Simulation summary

PET-OMat-S (machine-learned potential) gives Zr2GaBi3 (space group P-4m2) an E_form of -0.3 eV atom⁻¹.
r2SCAN+D3(BJ) predicts that monoclinic ZnCdOS (space group Cc, No. 9) has an E_form of -1.1 eV atom⁻¹.
r2SCAN+D3(BJ)-ATM gives rhombohedral BeCdZn2O4 (beryllium cadmium zinc oxide) (space group R3m, No. 160) (remark: doubtful: it includes the strain energy of another functional's geometry) an E_form of -1.7 eV atom⁻¹.
GGA-PBEsol gives K6B2Sb3As (space group P1) an E_form of -0.2 eV atom⁻¹.
HSE gives orthorhombic AgPSe (space group Pnma, No. 62) (remark: doubtful: it includes the strain energy of another functional's geometry) an E_form of -0.1 eV atom⁻¹.
GGA-PBEsol predicts that tetragonal Ta4NiCo intermetallic (space group I422, No. 97) has an E_form of -0.3 eV atom⁻¹.
TM gives monoclinic Ti4Co7Ni intermetallic (space group P2/m, No. 10) (remark: doubtful: it includes the strain energy of another functional's geometry) an E_form of -0.3 eV atom⁻¹.
AM05 gives tetragonal PtAl4Si (platinum aluminum silicide) (space group P4/mmm, No. 123) an E_form of -0.4 eV atom⁻¹.